Computed values

We ran r²SCAN on the (001) facet of PSeTh in P4/nmm, #129 and found that its E_ad of F using r²SCAN is -1.13 eV. When the (10-10) facet of CoMo3Zr2 in P6_3/mmc, #194 is calculated with r²SCAN, the E_ad of F using r²SCAN is -2.693 eV. When the (10-11) facet of alpha-titanium in P6_3/mmc, #194 is calculated with r²SCAN, the E_ad of F using r²SCAN is -3.182 eV. We ran r²SCAN on the (010) facet of CoGa3Zr3 in Cmcm, #63 (slab: large) and found that its E_ad of F using r²SCAN is -2.376 eV.